DFT results

ZrHf<sub>4</sub>C<sub>5</sub> (Immm, #71) was studied in PET-MAD-S 1.6 (machine-learned potential), where its Debye temperature Θ<sub>D</sub> from the average sound velocity equals 547.2 K.